Computed values

crystal	symmetry	system	method	calculated smallest direct gap [eV]
CaSiSeO6	P312	on the lattice of CaGeSeO6	HISS+SOC	6.428